Simulation summary

According to mBEEF, a (010)-oriented surface of Al$_{2}$GaNiPd$_{2}$Hf$_{3}$ in Amm2 (6.1 Å thick film) (remark: doubtful: it includes the strain energy of another functional's geometry) has a surface formation energy of 2.06 J/m2.

At the r2SCAN meta-GGA level, a (110)-oriented surface of Sn$_{2}$Ag$_{8}$Mg in C2/m (7.9 Å thick film) shows a surface formation energy of 0.95 J/m2.

At the r2SCAN meta-GGA level, the (100) surface of NaO2Cl in C2/c (8.7 Å film) shows a surface formation energy of 0.25 J/m2.

At the r2SCAN meta-GGA level, a (0001)-oriented surface of Co$_{4}$Fe in P$\bar{3}$m1 (20.2 Å thick film) shows a surface formation energy of 2.37 J/m2.

According to DFT (PBEsol), the (100) surface of LaScRhSi2 in I-4m2 (6.2 Å film) has a surface formation energy of 1.70 J/m2.

According to EAM (force field), a (100)-oriented surface of Ag$_{5}$Pd in Cmmm (8.1 Å thick film) has a surface formation energy of 1.06 J/m2.

At the DFT-LDA level, a (10$\bar{1}$1)-oriented surface of AlB$_{2}$ (aluminum diboride) in P6/mmm (6.1 Å thick film) (remark: doubtful: it includes the strain energy of another functional's geometry) shows a surface formation energy of 2.02 J/m2.

At the PET-OMat-S (machine-learned potential) level, the (110) surface of Hf2TaNi in P4/mmm (11.0 Å film) shows a surface formation energy of 1.71 J/m2.

At the PET-OMat-S (machine-learned potential) level, a (010)-oriented surface of TiV$_{2}$O$_{5}$ in Cmcm (9.6 Å thick film) shows a surface formation energy of 0.96 J/m2.

At the DFT-LDA level, a (010)-oriented surface of GaAuCa$_{2}$ in Amm2 (6.1 Å thick film) (remark: doubtful: it includes the strain energy of another functional's geometry) shows a surface formation energy of 0.88 J/m2.

According to BLYP, a (100)-oriented surface of FeLaCN in P4/nmm (9.0 Å thick film) (remark: doubtful: it includes the strain energy of another functional's geometry) has a surface formation energy of 1.44 J/m2.

At the HSE06 hybrid DFT level, a (110)-oriented surface of Mg$_{2}$Ba$_{3}$ in P4/mmm (9.1 Å thick film) (remark: doubtful: it includes the strain energy of another functional's geometry) shows a surface formation energy of 0.39 J/m2.